Computed values

Compound & Space group & System & Theory & Remark & E − E(C2/m) [meV atom⁻¹] \\
\hline
CoGe & P63/mmc & started as wurtzite & HSE12s & doubtful: it includes the strain energy of another functional's geometry & 592.7 \\
Cu₅Rh & P4/mmm, No. 123 & - & TM & doubtful: it includes the strain energy of another functional's geometry & 20.18 \\